Simulation summary

When a surface Si atom (bonded to 3 O, and to N of the adsorbate; 1.4 Å below the adsorbate-free surface's top heavy atom) beside reacted Ta(NMe2)5 (split into C8H24N4Ta (on O) and C2H6N (on Si)) on SiO₂ (amorphous, dried, strained and exposed Si, free OH: 1.4/nm²) (adsorbed at an areal density of 0.69/nm²) is calculated with r²SCAN+rVV10 (remark: one small patch, and a learned potential made the glass; the surface is metastable, as it has a lower form; other products may be lower), the shortest Si–O bond is 1.62 Å, the length of the longest silicon–oxygen bond is 1.63 Å and the Si–N(ads) bond length is 1.69 Å.